Q: What does r2SCAN+rVV10 give for orthorhombic antipolar Hf<sub>0.5</sub>Zr<sub>0.5</sub>O<sub>2</sub> (space group No. 61, Pbca) containing tellurium on 12.5% of its cation sites (stress-free, one quasi-random Hf14Zr14Te4O64 cell)?
A: The mean Bader charge on Te atoms is 2.48 e, the mean Bader charge on Hf atoms is 2.73 e, the mean Bader charge on Zr atoms is 2.69 e and the mean Bader charge on O atoms is -1.34 e.